Simulation summary

Q: What does DFT-LDA give for an atomically thin sheet of monoclinic Sb6S4Se2Te3 (#8) (1 layer) (remark: doubtful)?
A: The ionization potential (IP) is 5.2 eV.

Task: estimate the r²SCAN result for Sr on the Pb site (SrPb) in orthorhombic PbNa2I4 (#65) (1 in 4).
Answer: a 9.131 Å, lattice parameter b 13.05 Å, c 4.623 Å, ⟨d⟩ from the doped site to its 6 NNs 3.275 Å and volume change per atom 0.574 %

Task: estimate the r2SCAN+rVV10 result for Ni substituting for Li (site 1 of 2) in Li2ZnGeSe4 (Pc) (1 in 8).
Answer: ΔE_sub 2.5 eV

Task: estimate the GGA-PBEsol result for Rb2K2CdP2 (R-3m).
Answer: formation energy per atom -0.3 eV per atom

Q: What does HSEsol give for a neutral vacant P site (VP) in rhombohedral InB4N4P (#160) (40-atom cell)?
A: The electronic DOS in a window of about ±0.4 eV centered on the Fermi energy is 0.064 states/eV per atom.

Q: What does r²SCAN give for the (11-20) surface of Cr4ZnC2P (P-6m2) (5.7 Å film) (remark: doubtful)?
A: The magnetization M is 0.6 μ_B/atom.

Q: What does SevenNet-0 (machine-learned potential) give for a hexagonal CuNiMo(11-20) slab (#187) (8.2 Å film)?
A: The γ_surf is 1.8 J/m^2.

Task: estimate the r2SCAN+SOC result for tetragonal Nb3Si2 (#127).
Answer: electronic DOS in a window of about ±0.2 eV centered on the Fermi energy 0.598 states/eV per atom

Q: What does r²SCAN give for orthorhombic NbK3O2S2 (#42)?
A: The average volume per atom is 27 Å^3/atom.

Q: What does GGA-PBEsol give for Cu on the vanadium site (Cu_V) in orthorhombic VSe (#63) (1 in 16) (remark: doubtful: the moment doesn't fit the electron count, so bands are partly filled on this k-mesh)?
A: The calculated HOMO-LUMO gap is 0.000 eV.

Task: estimate the r²SCAN result for a neutral Te antisite on the Se site (TeSe) (site 2 of 2) in rhombohedral ordered HgSe0.5Te0.5 (#160) (32-atom cell, from the pure elements).
Answer: defect formation enthalpy ΔHf 0.1 eV

Task: estimate the DFT-LDA result for a neutral vacant Zr site (VZr) (next to 6 S) in trigonal Sn3Zr2S5Se5 (#156) (45-atom cell, from the pure elements) (remark: doubtful: it includes the strain energy of another functional's geometry).
Answer: defect formation enthalpy ΔHf 8.1 eV